DFT results

ScPoBr in Pmmn, neutral Po-on-Br antisite, 24-atom cell, from the pure elements by SG4 (remark: doubtful: it includes the strain energy of another functional's geometry) → defect formation enthalpy ΔH_f 2.27 eV